DFT results

The reaction GaEt3 → GaEt2* + Et* (dissociative adsorption) on adsorbate-free TiN(100) (A = 1.16 nm² per surface cell) was studied in r2SCAN+rVV10 (remark: a structure isn't fully relaxed), where its Bader charge of the reacting Ti atom at the transition state equals 1.93 e, its Bader charge of the reacting Ga atom at the transition state equals 1.05 e and its Bader charge of the reacting C atom at the transition state equals -0.35 e.
The ligand transfer O* + Hhfac → O-H* + hfac*, which hands hfac to a top Ti atom (originally bonded to 5 O) on clean TiO2(110) (rutile) (surface area of 1.15 nm² per cell) was studied in r2SCAN+rVV10 (remark: sensitive to the slab's thickness), where its Bader charge of the reacting Ti atom at the transition state equals 2.37 e and its Bader charge of the reacting H atom at the transition state equals 0.66 e.